aqueous [Sn(C6H4O2)2(H2O)2], distorted octahedral, singlet, ligand bound by 4 phenolic O; ligand, in any protonation state: catecholate | ωB97M-V/SMD//B3LYP-D4 with no outer waters | intrinsic atomic orbital (IAO) charge of the Sn atom: 1.96 e | mean intrinsic atomic orbital charge per catecholate ligand: -1.19 e | average intrinsic atomic orbital (IAO) charge per coordinated water molecule: 0.21 e | most positive IAO partial charge among the hydrogen atoms: 0.451 e